VTeF<sub>2</sub> (space group P2/c) by r2SCAN meta-GGA => mean local plus induced spin moment per V atom 2.89 μ_B
NbRh (space group P4/mmm) by r2SCAN meta-GGA => zz component of the Nb electric-field-gradient tensor in its principal axis system -1.43 ×10²¹ V/m², Nb quadrupolar asymmetry parameter η<sub>Q</sub> 0.00, magnitude of C<sub>Q</sub>(Nb) 11.0 MHz, highest-frequency Nb NQR line 1.84 MHz, zz component of the Rh electric-field-gradient tensor in its principal axis system 3.70 ×10²¹ V/m², Rh quadrupolar asymmetry parameter η<sub>Q</sub> 0.00